Within DFT-r2SCAN, Ga2LaPdSi (Imm2) is found to have a nearest neighbours (Ga–Si) of 2.48 Å, a nearest neighbours (Pd–Si) of 2.49 Å and a nearest neighbours (La–Ga) of 3.24 Å. filled skutterudite Ge12Pt4Sr was studied in DFT-r2SCAN, where its nearest neighbours (Pt–Ge) equals 2.51 Å and its nearest neighbours (Sr–Ge) equals 3.35 Å. Within DFT-r2SCAN, Cd2F8Zr (I-42m) is found to have a nearest neighbours (Zr–F) of 2.02 Å and a nearest neighbours (Cd–F) of 2.17 Å. CuF6PbRb (Imma) was studied in r2SCAN+U, where its nearest neighbours (Cu–F) equals 1.88 Å, its nearest neighbours (Pb–F) equals 2.39 Å and its nearest neighbours (Rb–F) equals 2.82 Å.